Calculated properties

Formula & Space group & Case & Theory & Atomic volume [Å3/atom] \\
\hline
rhombohedral Al2NP & #160 & +1% uniaxial deformation along [1-100] & GGA-PBEsol & 15.0 \\